First-principles data

crystal & symmetry & case & experiment & functional & bulk elastic modulus [GPa] \\
\hline
Al1 B6 Ti2 & R-3m & - & - & PBEsol & 242 \\
AlB2N2P & P3m1 & - & - & PET-OMat-S (machine-learned potential) & 195 \\
B1 P1 Se4 & I-4 & - & - & PBEsol & 30 \\
B2 CsCl & - & under an applied pressure of 1.5 GPa & CsCl (Pm-3m) at ambient pressure: bulk modulus = 17.1 GPa (isothermal, static compression) & PBEsol & 26 \\